Relaxed structures from a DFT study of Si on Hf's site next to Ta on Hf's site in HfZrO4 (Pc); polar orthorhombic phase, Hf and Zr in alternate (001) planes

They can include metastable forms, forms that only their symmetry keeps from distorting, and reference structures, such as a clean host or a free molecule. Many lattices were held, and may come from another functional. Learned potentials proposed many of the starting structures, and made any amorphous part.

A supercell with the defect (14 Hf, 64 O, 1 Si, 1 Ta and 16 Zr atoms, charge +1), relaxed in r2SCAN:
96
Lattice="10.5309 0 -0.0159 -0.0154 5.0511 10.1562 5.2654 -10.1022 -0.008" pbc="T T T"
Hf 5.419 -8.937 0.014
Hf 13.325 -6.232 -0.006
Hf 10.701 -3.861 0
Hf 2.772 -1.181 0.005
Hf 8.072 -1.186 0.002
O 6.692 -5.226 1.241
O 9.313 -4.865 1.24
O 11.961 -5.21 1.258
O 4.063 -4.851 1.254
O 6.667 -0.196 1.254
O 4.028 0.209 1.266
O 9.321 0.208 1.276
O 1.412 -0.203 1.368
O 5.97 -7.875 1.746
O 11.2 -7.903 1.76
O 8.597 -7.207 1.772
O 13.851 -7.201 1.81
O 5.966 -2.865 1.795
O 11.216 -2.845 1.78
O 3.315 -2.198 1.753
O 8.634 -2.191 1.769
Zr 5.118 -6.202 2.493
Zr 10.381 -6.209 2.518
Zr 12.992 -3.858 2.531
Zr 7.737 -3.849 2.496
Zr 5.056 -1.186 2.529
Zr 2.45 1.232 2.513
Zr 7.676 1.197 2.52
Zr 10.326 -1.136 2.637
O 8.75 -0.105 3.693
O 6.485 -5.162 3.819
O 11.751 -5.209 3.82
O 3.841 -4.941 3.835
O 9.135 -4.788 3.813
O 6.282 -0.133 3.824
O 3.646 0.144 3.842
O 11.322 0.302 3.976
O 12.42 -7.911 4.347
O 7.175 -7.725 4.288
O 15.129 -7.421 4.307
O 9.782 -7.229 4.301
O 12.343 -2.723 4.253
O 4.504 -2.26 4.323
O 7.179 -2.75 4.38
O 9.775 -2.159 4.448
Si 0.514 1.694 4.908
Hf 13.34 -6.27 5.082
Hf 8.135 -6.109 5.093
Hf 5.422 -3.882 5.103
Hf 10.719 -3.86 5.09
Ta 8.045 -1.171 5.112
Hf 5.373 1.208 5.083
Hf 2.823 -1.227 5.179
O 11.989 -5.257 6.317
O 14.639 -4.928 6.331
O 6.7 -0.255 6.288
O 9.237 0.12 6.266
O 6.725 -5.25 6.37
O 9.363 -4.876 6.356
O 12.056 -0.312 6.434
O 4.106 0.135 6.358
O 0.683 2.094 6.529
O 8.583 -2.205 6.808
O 3.349 2.828 6.819
O 5.972 -2.906 6.891
O 11.245 -2.897 6.878
O 3.398 -2.272 6.869
O 5.978 2.138 6.872
O 8.614 2.867 6.881
Zr 10.381 -1.13 7.525
Zr 10.373 -6.283 7.629
Zr 15.658 -6.292 7.603
Zr 12.998 -3.906 7.632
Zr 5.128 -1.226 7.65
Zr 2.487 1.127 7.602
Zr 7.781 1.145 7.558
Zr 7.745 -3.862 7.654
O 6.459 -5.234 8.932
O 11.729 -5.248 8.883
O 9.094 -4.904 8.899
O 14.386 -4.901 8.878
O 6.501 -0.19 8.867
O 11.729 -0.174 8.909
O 3.84 0.165 8.893
O 9.133 0.187 8.861
O 1.818 2.257 9.28
O 7.15 -2.855 9.425
O 12.432 -2.875 9.434
O 4.515 -2.207 9.443
O 9.769 -2.219 9.358
O 7.157 2.197 9.421
O 4.487 2.83 9.421
O 9.777 2.829 9.369
Hf 10.669 -3.874 10.125
Hf 8.08 -1.176 10.118
Hf 5.442 1.177 10.133

A supercell with the defect (14 Hf, 64 O, 1 Si, 1 Ta and 16 Zr atoms, charge +1), relaxed in HSE06:
96
Lattice="10.5309 0 -0.0159 -0.0154 5.0511 10.1562 5.2654 -10.1022 -0.008" pbc="T T T"
Hf 5.408 -8.931 0.025
Hf 13.328 -6.243 0.009
Hf 10.697 -3.848 0.014
Hf 2.76 -1.189 0.01
Hf 8.063 -1.193 0.005
O 6.699 -5.213 1.24
O 9.317 -4.865 1.25
O 6.666 -0.185 1.231
O 11.967 -5.189 1.259
O 4.073 -4.86 1.252
O 4.019 0.209 1.261
O 9.309 0.212 1.291
O 1.397 -0.193 1.366
O 5.97 -7.855 1.733
O 11.22 -7.863 1.717
O 3.307 -2.212 1.733
O 8.604 -7.216 1.763
O 13.854 -7.208 1.811
O 5.974 -2.848 1.781
O 11.217 -2.821 1.779
O 8.638 -2.199 1.758
Zr 5.108 -6.196 2.496
Zr 10.374 -6.205 2.512
Zr 12.984 -3.856 2.536
Zr 7.725 -3.84 2.501
Zr 5.025 -1.181 2.526
Zr 2.432 1.231 2.509
Zr 7.635 1.191 2.537
Zr 10.294 -1.121 2.635
O 8.662 -0.163 3.709
O 6.131 0.033 3.701
O 11.738 -5.209 3.812
O 6.474 -5.135 3.817
O 3.831 -4.936 3.83
O 9.122 -4.788 3.817
O 3.531 0.091 3.826
O 11.246 0.342 3.958
O 12.425 -7.889 4.35
O 7.17 -7.708 4.263
O 15.133 -7.387 4.306
O 9.773 -7.233 4.274
O 12.366 -2.754 4.262
O 4.52 -2.259 4.314
O 7.18 -2.714 4.374
O 9.813 -2.171 4.443
Si 0.514 1.723 4.893
Hf 13.351 -6.268 5.086
Hf 8.141 -6.113 5.098
Hf 5.427 -3.871 5.113
Hf 10.734 -3.879 5.1
Hf 5.365 1.243 5.1
Hf 2.83 -1.263 5.201
Ta 8.128 -1.235 5.187
O 6.735 -0.257 6.233
O 12.009 -5.255 6.318
O 14.662 -4.94 6.336
O 9.269 0.078 6.314
O 6.742 -5.251 6.377
O 9.384 -4.907 6.36
O 12.079 -0.318 6.448
O 4.128 0.113 6.351
O 0.698 2.102 6.51
O 8.645 -2.263 6.826
O 3.378 2.794 6.79
O 6.008 -2.892 6.881
O 11.277 -2.893 6.864
O 3.436 -2.303 6.871
O 6.007 2.141 6.879
O 8.634 2.848 6.874
Zr 15.656 -6.302 7.608
Zr 13.002 -3.912 7.638
Zr 5.133 -1.232 7.649
Zr 10.417 -1.145 7.568
Zr 2.492 1.121 7.603
Zr 7.794 1.134 7.556
Zr 5.112 3.805 7.649
Zr 7.739 -3.887 7.677
O 6.501 -0.185 8.848
O 6.445 -5.223 8.932
O 11.719 -5.24 8.87
O 9.085 -4.926 8.898
O 14.375 -4.916 8.883
O 11.727 -0.156 8.919
O 3.833 0.149 8.886
O 9.127 0.176 8.875
O 1.805 2.273 9.251
O 7.146 -2.853 9.415
O 12.427 -2.863 9.404
O 4.514 -2.213 9.432
O 9.77 -2.225 9.361
O 7.152 2.2 9.404
O 4.477 2.816 9.407
O 9.771 2.824 9.36
Hf 10.673 -3.875 10.131
Hf 8.081 -1.184 10.129
Hf 5.448 1.18 10.135

A supercell with the defect (14 Hf, 64 O, 1 Si, 1 Ta and 16 Zr atoms, charge +1), relaxed in PBEsol:
96
Lattice="10.5309 0 -0.0159 -0.0154 5.0511 10.1562 5.2654 -10.1022 -0.008" pbc="T T T"
Hf 5.423 -8.937 0.012
Hf 13.329 -6.233 -0.008
Hf 10.705 -3.861 -0.003
Hf 2.777 -1.179 0.005
Hf 8.073 -1.185 -0.001
O 6.69 -5.228 1.248
O 9.312 -4.866 1.244
O 11.958 -5.215 1.261
O 4.061 -4.852 1.263
O 6.664 -0.198 1.262
O 4.027 0.208 1.275
O 9.319 0.206 1.277
O 1.411 -0.203 1.369
O 5.973 -7.875 1.75
O 11.2 -7.905 1.764
O 8.597 -7.21 1.774
O 13.856 -7.206 1.809
O 5.969 -2.864 1.797
O 11.22 -2.849 1.783
O 3.319 -2.198 1.76
O 8.634 -2.194 1.767
Zr 5.117 -6.205 2.496
Zr 10.378 -6.209 2.518
Zr 7.736 -3.854 2.495
Zr 12.99 -3.863 2.528
Zr 5.055 -1.186 2.529
Zr 2.446 1.229 2.518
Zr 7.676 1.196 2.514
Zr 10.322 -1.137 2.627
O 8.759 -0.098 3.688
O 6.489 -5.172 3.821
O 11.752 -5.213 3.822
O 3.844 -4.943 3.837
O 9.136 -4.788 3.814
O 6.3 -0.154 3.839
O 3.663 0.146 3.846
O 11.328 0.286 3.955
O 12.421 -7.918 4.341
O 7.183 -7.747 4.306
O 15.13 -7.417 4.314
O 9.785 -7.225 4.303
O 12.352 -2.735 4.256
O 4.508 -2.256 4.325
O 7.183 -2.76 4.375
O 9.774 -2.155 4.44
Si 0.506 1.669 4.931
Hf 13.339 -6.272 5.081
Hf 8.133 -6.112 5.094
Hf 5.424 -3.885 5.1
Hf 10.719 -3.858 5.086
Ta 8.038 -1.168 5.099
Hf 5.376 1.206 5.081
Hf 2.826 -1.227 5.18
O 11.983 -5.254 6.324
O 14.631 -4.919 6.337
O 6.701 -0.25 6.3
O 9.244 0.135 6.255
O 6.721 -5.244 6.375
O 9.36 -4.871 6.362
O 12.046 -0.287 6.421
O 4.106 0.139 6.369
O 0.683 2.111 6.558
O 8.583 -2.195 6.805
O 3.35 2.833 6.828
O 5.973 -2.901 6.888
O 11.248 -2.886 6.875
O 3.394 -2.262 6.878
O 5.98 2.142 6.869
O 8.613 2.871 6.883
Zr 10.375 -1.122 7.517
Zr 10.37 -6.278 7.626
Zr 15.652 -6.281 7.601
Zr 7.744 -3.858 7.648
Zr 12.992 -3.905 7.63
Zr 2.489 1.13 7.606
Zr 7.777 1.147 7.555
Zr 5.128 -1.223 7.65
O 6.462 -5.236 8.931
O 11.729 -5.247 8.885
O 9.095 -4.899 8.901
O 14.385 -4.897 8.879
O 6.503 -0.189 8.872
O 11.731 -0.177 8.904
O 3.844 0.167 8.898
O 9.134 0.19 8.857
O 1.829 2.247 9.293
O 7.152 -2.857 9.42
O 12.433 -2.88 9.434
O 4.52 -2.204 9.441
O 9.771 -2.213 9.352
O 7.16 2.193 9.415
O 4.493 2.836 9.42
O 9.782 2.836 9.368
Hf 10.668 -3.874 10.124
Hf 8.083 -1.176 10.116
Hf 5.445 1.178 10.135

A supercell with the defect (14 Hf, 64 O, 1 Si, 1 Ta and 16 Zr atoms, charge +1), relaxed in RPBE:
96
Lattice="10.5309 0 -0.0159 -0.0154 5.0511 10.1562 5.2654 -10.1022 -0.008" pbc="T T T"
Hf 5.427 -8.939 0.006
Hf 13.332 -6.23 -0.017
Hf 10.711 -3.863 -0.013
Hf 2.786 -1.171 0.004
Hf 8.077 -1.181 -0.007
O 6.679 -5.243 1.243
O 9.303 -4.858 1.23
O 11.948 -5.23 1.251
O 4.053 -4.844 1.262
O 6.658 -0.21 1.26
O 4.019 0.22 1.272
O 9.315 0.213 1.27
O 1.406 -0.216 1.371
O 5.961 -7.89 1.77
O 11.184 -7.921 1.79
O 8.576 -7.196 1.804
O 13.845 -7.195 1.828
O 5.959 -2.879 1.82
O 11.211 -2.867 1.801
O 3.312 -2.19 1.779
O 8.626 -2.189 1.779
Zr 5.118 -6.213 2.499
Zr 10.374 -6.209 2.512
Zr 7.74 -3.858 2.484
Zr 12.993 -3.871 2.52
Zr 5.059 -1.185 2.523
Zr 2.438 1.228 2.531
Zr 7.684 1.196 2.506
Zr 10.332 -1.142 2.624
O 8.78 -0.077 3.681
O 6.499 -5.199 3.817
O 11.764 -5.232 3.812
O 3.857 -4.94 3.834
O 9.144 -4.783 3.801
O 6.325 -0.185 3.844
O 3.686 0.16 3.84
O 11.344 0.246 3.962
O 15.135 -7.449 4.34
O 9.792 -7.215 4.322
O 12.361 -2.746 4.262
O 4.514 -2.242 4.342
O 7.179 -7.8 4.371
O 7.198 -2.778 4.391
O 7.165 2.165 4.363
O 9.78 -2.146 4.457
Si 0.482 1.61 4.984
Hf 13.342 -6.279 5.074
Hf 8.12 -6.12 5.085
Hf 5.424 -3.884 5.091
Hf 10.72 -3.864 5.077
Ta 8.037 -1.157 5.08
Hf 5.381 1.2 5.074
Hf 2.814 -1.212 5.163
O 9.281 0.186 6.204
O 11.969 -5.261 6.315
O 14.615 -4.899 6.332
O 6.706 -0.247 6.298
O 6.707 -5.247 6.369
O 9.34 -4.849 6.352
O 12.026 -0.253 6.389
O 4.096 0.156 6.363
O 0.662 2.109 6.608
O 8.567 -2.148 6.836
O 5.958 -2.906 6.905
O 11.237 -2.887 6.887
O 3.367 -2.231 6.896
O 5.965 2.136 6.887
O 3.333 2.86 6.859
O 8.594 2.895 6.907
Zr 10.38 -1.11 7.499
Zr 7.785 1.156 7.549
Zr 10.372 -6.268 7.617
Zr 15.655 -6.269 7.596
Zr 12.996 -3.902 7.621
Zr 7.748 -3.85 7.638
Zr 5.128 -1.213 7.642
Zr 2.493 1.142 7.602
O 9.15 0.205 8.834
O 11.743 -5.258 8.877
O 6.478 -5.247 8.923
O 9.109 -4.878 8.89
O 14.398 -4.876 8.872
O 6.517 -0.201 8.863
O 11.748 -0.193 8.886
O 3.859 0.188 8.893
O 1.854 2.228 9.325
O 7.173 -2.875 9.44
O 9.794 -2.19 9.374
O 7.182 2.175 9.433
O 4.517 2.86 9.441
O 9.803 2.854 9.384
O 12.453 -2.896 9.455
O 4.54 -2.184 9.455
Hf 10.669 -3.872 10.121
Hf 8.085 -1.173 10.108
Hf 5.445 1.176 10.13
